First-principles data

Task: estimate the r²SCAN+rVV10 result for a freestanding (011)-oriented Hf₀.₅Zr₀.₅O₂ thin film 8 cation layers thick, cut from the ferroelectric orthorhombic Pca2_1 phase (polar axis: c, cation order: alternating Hf/Zr planes, added O (as peroxide): 3 per face per 37 Å² cell) (remark: not checked against measurements).
Answer: E(parent bulk) − E(monoclinic P21/c bulk) 38.7 meV per cation and vacuum level difference between the polar faces (positive minus negative) -1.17 eV

Task: estimate the HSE06 on r²SCAN+rVV10 geometries result for a free-standing (100) film of 6 cation layers cut from cubic (Fm-3m) HfO2 (with 2 H2O taken up on each face per 25 Å² cell) (remark: not checked against measurements).
Answer: E(parent bulk) − E(monoclinic P21/c bulk) 237.2 meV per cation